Simulation summary

With r2SCAN+rVV10, we obtain for the barium zirconium tantalum oxide Ba<sub>2</sub>ZrTaO<sub>6</sub> (space group #225) a formation energy from the elements of -3.49 eV atom⁻¹.
Calculations on ordered LaAgZn<sub>0.5</sub>Hg<sub>0.5</sub>Ga<sub>2</sub> (space group #21) with MACE-MPA-0 (machine-learned potential) yield a formation energy from the elements of -0.47 eV atom⁻¹.
Calculations on Sc<sub>2</sub>Ba<sub>2</sub>P<sub>2</sub>N (space group #139) with r2SCAN meta-GGA (remark: doubtful: it relaxed to a cell whose proportions differ from the given one's by over 8%) yield a formation energy from the elements of -1.53 eV atom⁻¹.
Calculations on NdNi4Ag (space group F-43m) with MACE-MPA-0 (machine-learned potential) yield a formation energy from the elements of -0.21 eV atom⁻¹.
Calculations on ordered MgSnS<sub>0.5</sub>Se<sub>1.5</sub> (space group #25) with r2SCAN meta-GGA yield a formation energy from the elements of -0.89 eV atom⁻¹.
With PET-OMAD-S (machine-learned potential), we obtain for InCdSbS (space group #160) a formation energy from the elements of -0.29 eV atom⁻¹.
With GGA-PBEsol, we obtain for Li2RbPS4 (space group I-42m) a formation energy from the elements of -0.99 eV atom⁻¹.
With SCAN+rVV10, we obtain for TaHf<sub>3</sub>CN<sub>3</sub> (space group #71) (remark: doubtful: it includes the strain energy of another functional's geometry) a formation energy from the elements of -1.62 eV atom⁻¹.